Simulation summary

formula; system; theory; remark; result
InP (F-43m) with O on 3.7% of the P sites (7.3×10²⁰ cm⁻³); periodic array of neutral dopants, at the undoped r2SCAN+rVV10 lattice, no spin-orbit coupling; LAK on r²SCAN geometries; "not checked against measurements; its carriers are neither clearly free nor bound; the conduction band edge is ill-defined"; "doping-induced shift of the lowest level of the split conduction band edge -1.208 eV; spectral weight of the lowest level formed by splitting of the conduction band edge Ec 31 %; ΔE of the second-lowest split CBM level (doped minus undoped) 0.285 eV; Bloch spectral weight of the next-to-lowest level of the split CB edge 64 %"
gaseous SiF3(SMe); name: trifluoro(methanethiolato)silane; CCSD(T)//ωB97X-D3(BJ); not checked against measurements; "vertical ionisation energy (VIE) 10.32 eV; adiabatic ionization potential 9.83 eV; AEA to a weakly bound anionic complex of fragments 0.74 eV; negative-ion vertical detachment energy (ion made up of loosely held fragments) 4.39 eV"
hydroxylated (101) face of α-cristobalite SiO2 with 4.9 OH nm⁻² present as single silanols; "band of the skeletal bend at CH bonded to two C (mixed with the C-C stretch of CH bonded to two C; skeletal bend at C bonded to two C and Si; the higher in wavenumber of 2 such; one mode per cell) at the reacting site after the step O-H* + SiPh(OMe)3 → O-SiPh(OMe)2* + MeOH, 1.6 nm² cell"; DFT (PBEsol); "not checked against measurements; the product may have lower forms; rough, from few k-points"; IR band intensity per simulation cell (sum over both field directions parallel to the surface) 1.4 km/mol
the reaction CH3C(C)CHC(C)CH2* + O* → CH3C(C)CHC(C)CH* + OH* on Ru(0001); -; r²SCAN+rVV10//rev-vdW-DF2; the same calculation in rev-vdW-DF2 missed its lab check; activation barrier with respect to the separately adsorbed reactants 1.90 eV